First-principles data

Task: estimate the DFT (r2SCAN) result for Ti on B's site in BN [F-43m] (charge +1, atom: N with 3 B at 1.55 Å and 1 Ti at 1.81 Å, 1.8 Å from the defect).
Answer: N Bader charge q (ground state) -1.98 e and change in N Bader charge relative to the perfect crystal 0.21 e

Task: estimate the r2SCAN on r2SCAN+rVV10 geometries result for a surface N atom (bonded to H and 2 Hf, and to Hf of the adsorbate; 0.1 Å below the adsorbate-free surface's top heavy atom) beside the adsorbed product of the step N-H* + Hf(NMe2)4 → N-Hf(NMe2)3* + HNMe2 on aminated monoclinic HfO2(001), with 3.8 bridging NH2 and 3.8 bridging OH per nm² (coverage 0.95 per nm²) (remark: the surface is metastable, as it has a lower form; the product may have lower forms).
Answer: ground-state QTAIM charge of N -1.55 e and Q_Bader of N (final state, incl. core-hole charge) -1.34 e

Task: estimate the r2SCAN on r2SCAN+rVV10 geometries result for an N atom (in C9H24HfN3; bonded to 2 C and Hf) of the adsorbed product of the step Hf(NEtMe)4 → Hf(NEtMe)3* + NEtMe* on bare α-Al2O3(0001) (coverage 0.73 per nm²) (remark: the product may have lower forms).
Answer: ground-state QTAIM charge of N -1.28 e, Q_Bader of N (final state, incl. core-hole charge) -1.19 e and number of electrons gained by the adsorbate on core-hole formation from Bader analysis, which overestimates the charge transfer 0.19

Q: What does r2SCAN on r2SCAN+rVV10 geometries give for an N atom (in C2H6N; bonded to 2 C, and to 2 Ru of the surface) of the adsorbed product of the step Ti(NMe2)4 → Ti(NMe2)3* + NMe2* on Ru(0001) with one hcp-bound O atom per four top-layer Ru atoms (2×2 periodicity) (adsorption density 0.99 nm⁻²) (remark: the product may have lower forms)?
A: The ground-state QTAIM charge of N is -1.08 e, the Q_Bader of N (final state, incl. core-hole charge) is -1.12 e and the number of electrons gained by the adsorbate on core-hole formation from Bader analysis, which overestimates the charge transfer is 0.72.

Task: estimate the DFT (r2SCAN) result for N on Ga's site in wurtzite GaN [P63mc] (charge 0).
Answer: net Bader charge of one nitrogen atom located 0.0 Å from the centre of the defect -0.01 e, mean QTAIM charge q(N) of 2 atoms 1.5 Å from the centre of the defect -1.08 e, net Bader charge of one nitrogen atom located 1.6 Å from the centre of the defect -1.08 e, net Bader charge of one nitrogen atom located 2.7 Å from the centre of the defect -1.60 e, mean QTAIM charge q(Ga) of 3 atoms 3.0 Å from the centre of the defect 1.60 e and mean QTAIM charge q(Ga) of 6 atoms 3.1 Å from the centre of the defect 1.60 e

Q: What does r2SCAN on r2SCAN+rVV10 geometries give for an N atom (in AlCl2H5HfN3; bonded to 2 H, Al and Hf) of the adsorbed product of the step Hf-N-H* + AlCl3 → Hf-N-AlCl2* + HCl (earlier: HfCl4 binds at N-H and loses Cl as HCl, then NH3 replaces the grafted group's Cl with NH2, releasing HCl (three times)) on (0001)-oriented β-Si3N4 with surface concentrations of 6.0 × 10¹⁴ NH2/cm² and 6.0 × 10¹⁴ NH/cm² (adsorption density 0.67 nm⁻²) (remark: the product may have lower forms)?
A: The ground-state QTAIM charge of N is -1.55 e, the Q_Bader of N (final state, incl. core-hole charge) is -1.39 e and the number of electrons gained by the adsorbate on core-hole formation from Bader analysis, which overestimates the charge transfer is 0.18.

Q: What does r2SCAN on r2SCAN+rVV10 geometries give for an N atom (bonded to 3 H, and to Si of the surface) of intact adsorbed NH3 on pristine NiSi(010) in the Pnma setting with b as the smallest lattice parameter (adsorption density 0.89 nm⁻²) (remark: the thin slab distorts; the surface is metastable, as it has a lower form)?
A: The ground-state QTAIM charge of N is -1.47 e, the Q_Bader of N (final state, incl. core-hole charge) is -1.50 e and the number of electrons gained by the adsorbate on core-hole formation from Bader analysis, which overestimates the charge transfer is 0.49.

Task: estimate the r2SCAN on r2SCAN+rVV10 geometries result for an N atom (bonded to H, C and Si, and to Si of the surface) of intact adsorbed SiH2(NHtBu)2 on clean Si-Co-Si trilayer-terminated CoSi2(111) (adsorption density 0.91 nm⁻²) (remark: at best metastable, as a reacted form is lower).
Answer: ground-state QTAIM charge of N -1.58 e, Q_Bader of N (final state, incl. core-hole charge) -1.41 e and number of electrons gained by the adsorbate on core-hole formation from Bader analysis, which overestimates the charge transfer 0.41

Q: What does r2SCAN on r2SCAN+rVV10 geometries give for an N atom (in a molecule with no bond to the surface; bonded to 2 C; accepting an H bond from O) of intact adsorbed pyridine on α-cristobalite SiO2(101) with 4.9 Q³ silanols/nm² (adsorption density 0.61 nm⁻²)?
A: The ground-state QTAIM charge of N is -1.34 e, the Q_Bader of N (final state, incl. core-hole charge) is -1.19 e and the number of electrons gained by the adsorbate on core-hole formation from Bader analysis, which overestimates the charge transfer is 0.11.

Q: What does r2SCAN on r2SCAN+rVV10 geometries give for an N atom (bonded to 3 H, and to Ga of the surface; donating an H bond to O) of intact adsorbed NH3 on amorphous InGaZnO4 with a surface OH density of 6.9 nm⁻² (adsorption density 0.86 nm⁻²) (remark: one small patch, and a learned potential made the glass; the surface is metastable, as it has a lower form)?
A: The ground-state QTAIM charge of N is -1.27 e, the Q_Bader of N (final state, incl. core-hole charge) is -1.28 e and the number of electrons gained by the adsorbate on core-hole formation from Bader analysis, which overestimates the charge transfer is 0.22.

Q: What does r2SCAN on r2SCAN+rVV10 geometries give for an N atom (bonded to 2 C and Hf, and to Ti of the surface; N-C 1.46 to 1.47 Å, N-Hf 2.29 Å, N-surface Ti 2.28 Å; one of 2 alike) of intact adsorbed HfCp(NMe2)3 on bare TiN (100) substrate (adsorption density 0.86 nm⁻²)?
A: The ground-state QTAIM charge of N is -1.29 e.

Task: estimate the r2SCAN on r2SCAN+rVV10 geometries result for a surface N atom (bonded to 5 Ta; level with the surface's top heavy atom; one of 4 alike) of distorted, bare (100) slab of cubic TaN (remark: the thin slab distorts; the surface is metastable, as it has a lower form).
Answer: ground-state QTAIM charge of N -1.62 e and Q_Bader of N (final state, incl. core-hole charge) -1.39 e

Task: estimate the r2SCAN on r2SCAN+rVV10 geometries result for an N atom (in C2H6N; bonded to 2 C, and to 2 Co of the surface) of the adsorbed product of the step SiMe3* → SiMe2* + Me* (earlier: SiMe3(NMe2) dissociates at its bond to NMe2) on clean Co(0001) surface (adsorption density 1.19 nm⁻²) (remark: the product may have lower forms).
Answer: ground-state QTAIM charge of N -1.12 e, Q_Bader of N (final state, incl. core-hole charge) -1.16 e and number of electrons gained by the adsorbate on core-hole formation from Bader analysis, which overestimates the charge transfer 0.67

Task: estimate the DFT (r2SCAN) result for a substitutional O impurity at the N site neighboring an Al vacancy in aluminum nitride (net charge -2 e).
Answer: mean QTAIM charge q(N) of 2 atoms 3.5 Å from the centre of the defect -2.40 e, mean QTAIM charge q(Al) of 2 atoms 3.7 Å from the centre of the defect 2.40 e, mean QTAIM charge q(N) of 2 atoms 3.8 Å from the centre of the defect -2.40 e and mean QTAIM charge q(Al) of 2 atoms 4.0 Å from the centre of the defect 2.40 e

Task: estimate the r2SCAN on r2SCAN+rVV10 geometries result for an N atom (bonded to 2 C and Ta; one of 2 alike) of intact adsorbed Ta(NMe2)5 on clean Mo(110) surface (adsorption density 0.89 nm⁻²) (remark: partly dissociated, with a bond stretched by over 18%; at best metastable, as a reacted form is lower).
Answer: ground-state QTAIM charge of N -1.25 e and range of initial-state N 1s core-level shifts among like atoms (max − min) 0.25 eV

Task: estimate the r2SCAN on r2SCAN+rVV10 geometries result for an N atom (bonded to 2 C and Ta; one of 3 alike) of intact adsorbed Ta(NMe2)5 on bare RuAl (110) substrate (adsorption density 1.00 nm⁻²) (remark: at best metastable, as a reacted form is lower).
Answer: ground-state QTAIM charge of N -1.22 e, Q_Bader of N (final state, incl. core-hole charge) -1.18 e, number of electrons gained by the adsorbate on core-hole formation from Bader analysis, which overestimates the charge transfer 0.74 and range of initial-state N 1s core-level shifts among like atoms (max − min) 0.06 eV

Task: estimate the r2SCAN on r2SCAN+rVV10 geometries result for an N atom (bonded to 3 C and Ge) of gaseous bis(1-dimethylamino-2-methyl-2-propoxo)germanium (Ge(dmamp)2) (isolated molecule).
Answer: ground-state QTAIM charge of N -1.15 e and Q_Bader of N (final state, incl. core-hole charge) -1.15 e

Task: estimate the DFT (r2SCAN) result for N at a substitutional site neighboring S at a substitutional site in germanium (at the measured lattice, charge +1, atom: N with 3 Ge at 1.94 to 1.95 Å, part of the defect).
Answer: N Bader charge q (ground state) -1.37 e

Q: What does DFT (r2SCAN) give for a N-on-O antisite neighboring a N-on-O antisite in sinoite (disilicon dinitride oxide) (charge 0, atom: N with 1 N at 1.57 Å and 2 Si at 1.74 Å, part of the defect)?
A: The N Bader charge q (ground state) is -1.52 e and the change in N Bader charge relative to the perfect crystal is 0.79 e.

Q: What does DFT (r2SCAN) give for an added N atom (bonded to 1 Ti at 2.09 Å and 4 Hf at 2.18 to 2.38 Å; 2.1 Å into the monoclinic HfO2(010) from the electrode's outer plane) at interstitial N (2.1 Å into the monoclinic HfO2(010) from the electrode's outer plane) in a stack of monoclinic HfO2(010) between TiN(001) electrodes (remark: one small model of the interface; the stack has a lower, rebuilt form; includes a wider rearrangement of the stack; atoms move off their sites)?
A: The ground-state QTAIM charge of N is -1.81 e and the occupancy gain of the atom carrying the core hole (states within about ±1 eV of EF) is 0.00.

Q: What does r2SCAN on r2SCAN+rVV10 geometries give for an N atom (in C6H18HfN3; bonded to 2 C and Hf; accepting an H bond from O; one of 3 alike) of the adsorbed product of the step O-H* + Hf(NMe2)4 → O-Hf(NMe2)3* + HNMe2 on hydroxylated (111) surface of bixbyite-type In2O3 with a bridging OH coverage of 3.4 nm⁻² (adsorption density 0.56 nm⁻²) (remark: the product may have lower forms)?
A: The ground-state QTAIM charge of N is -1.29 e, the Q_Bader of N (final state, incl. core-hole charge) is -1.21 e, the number of electrons gained by the adsorbate on core-hole formation from Bader analysis, which overestimates the charge transfer is 0.19 and the range of initial-state N 1s core-level shifts among like atoms (max − min) is 0.12 eV.

Q: What does r2SCAN on r2SCAN+rVV10 geometries give for an N atom (bonded to 2 O) of intact adsorbed NO2 on clean Cu(111) surface (adsorption density 1.14 nm⁻²)?
A: The ground-state QTAIM charge of N is 0.64 e, the Q_Bader of N (final state, incl. core-hole charge) is 0.07 e and the number of electrons gained by the adsorbate on core-hole formation from Bader analysis, which overestimates the charge transfer is 1.03.

Task: estimate the r2SCAN on r2SCAN+rVV10 geometries result for an N atom (in C6H18N3Si; bonded to 2 C and Si, and to Rh of the surface; one of 2 alike) of reacted SiH(NMe2)3 (split into C6H18N3Si (on Rh) and H (on Rh)) on clean Rh(111) surface (adsorption density 1.01 nm⁻²) (remark: other products may be lower).
Answer: ground-state QTAIM charge of N -1.40 e, Q_Bader of N (final state, incl. core-hole charge) -1.28 e and number of electrons gained by the adsorbate on core-hole formation from Bader analysis, which overestimates the charge transfer 0.70

Q: What does DFT (r2SCAN) give for a substitutional N impurity at the O site neighboring a substitutional Si impurity at the Ga site in monoclinic gallium oxide (charge 0, on the O site with 4 Ga at 1.87 to 2.07 Å and the Ga site with 4 O at 1.84 to 1.87 Å, atom: N with 1 Si at 1.70 Å and 3 Ga at 1.98 to 2.05 Å, part of the defect)?
A: The N Bader charge q (ground state) is -1.90 e.